TiNb2MoO6 (R3), on the lattice of TiV2MoO6
functional: PBEsol+DMFT
largest lasting moment of a d shell in the paramagnet: 0.595 μB
largest instantaneous moment of a d shell: 1.596 μB
mass enhancement of the quasiparticles: 1.491

intermetallic PtPd4Ag3Au (Imm2), under +1.12% shear between [001] and [100]
functional: EAM (force field)
energy relative to the unstrained cell: 0.383 meV/atom
shear stress: 0.704 GPa

RbNa2AgO2 (rubidium sodium silver oxide) (I4/mmm)
functional: GGA-PBEsol
formation energy: -1.00 eV/atom

C6H6 (Pbca), biaxial ε∥ = +0.75%, (010) plane
functional: r²SCAN+rVV10
electron effective mass: 1.64 m_e

kesterite ZnCu2GeS4, -2% uniaxial strain parallel to [110]
functional: GGA-PBEsol
volume: 18.2 Å³/atom

Zn3Cd3S2Se4 (Cm)
functional: r²SCAN
calculated smallest direct gap: 1.501 eV

intermetallic ZrCu2Sn (P63/mmc)
functional: PET-OMat-S (machine-learned potential)
shear modulus (Hill average): 41.05 GPa
Young's modulus (Hill average): 110.1 GPa
elastic constant C11: 175.4 GPa
elastic constant C12: 121.5 GPa
elastic constant C13: 73.02 GPa
elastic constant C33: 162.1 GPa

LaTeSe2O (P4/nmm)
functional: DFT-LDA
density of states within about 0.2 eV of the Fermi level: 0.165 states/eV per atom

Si9C7 (R3m), at 0.5 GPa
functional: rev-vdW-DF2
remark: doubtful
density of states within about 0.4 eV of the Fermi level: 0.227 states/eV per atom

intermetallic Ti3ZnIn2 (P4/mmm)
functional: DFT-LDA
formation energy: -0.23 eV/atom

intermetallic ScMnNi4 (F-43m)
functional: r²SCAN
calculated band gap: 0.00 eV

HgCd4S3Se2 (Imm2), on the lattice of HgZn4S3Se2
functional: GGA-PBEsol
hole mass (harmonic mean over directions): 0.192 m_e

Zn4TeSSe2 (Cm)
functional: GGA-PBEsol
volume: 22.8 Å³/atom

CaAg4P2 (calcium silver phosphide) (R-3m)
functional: GGA-PBEsol
volume: 18.0 Å³/atom

Pb5Mg2S5Se2 (Cm), -3% uniaxial strain parallel to [010]
functional: GGA-PBEsol
energy relative to the unstrained cell: 4.682 meV/atom
uniaxial stress, positive in tension: -2.031 GPa

intermetallic Ti4IrAl5 (P4/mmm)
functional: MACE-MPA-0 (machine-learned potential)
formation energy: -0.51 eV/atom